When monoclinic Ga4VO8 (C2/m, No. 12) is calculated with DFT-r2SCAN, the lattice constant a is 12.23 Å, the lattice constant b is 3.027 Å and the lattice constant c is 9.443 Å.
We ran DFT-r2SCAN on the point defect Te_Br in tetragonal Rb2PdI2Br4 (I4/mmm, No. 139) (1 in 16) and found that its lattice constant a is 8.423 Å, its lattice constant c is 8.935 Å, its mean distance from the doped site to its nearest neighbour is 2.591 Å and its change in volume per atom is 0.527 %.
When cubic CuSn2 (Fm-3m, No. 225) is calculated with DFT-r2SCAN, the lattice constant a is 6.428 Å, the density is 7.528 g/cm³, the mean distance to the nearest neighbour is 2.783 Å and the shortest distance between two atoms is 2.783 Å.
When AcHgO6I (P312) is calculated with DFT-r2SCAN, the lattice constant a is 5.643 Å and the lattice constant c is 5.124 Å.